Calculated properties

compound	space group	functional	bulk modulus B [GPa]
ZrAuAl	P-6m2	r2SCAN	135
rutile IrO2	-	r2SCAN	299
Er2Be6O9	#5	PBE	149
Ti3Pd3Si2As	#189	r2SCAN	168